LaBi(100) (Fm-3m) deposited on BaHI(001) (P4/nmm); r2SCAN+rVV10; shortest nearest-neighbour distance across the interface 3.27 Å; interfacial dipole energy -0.25 eV
P63/mcm Nb5N6(0001) on P63/mmc BaAgP(0001); r2SCAN+rVV10; shortest nearest-neighbour distance across the interface 2.51 Å; interfacial dipole energy 2.22 eV